At the MACE-MPA-0 (machine-learned potential) level, Ca3MgHg4As4 (P1, No. 1) shows a volume of 26 Å3/atom.
According to rVV10, a two-dimensional crystal of CdI2-type CaI2 (P-3m1, No. 164) (2 layers) has an ionization potential of 6.7 eV.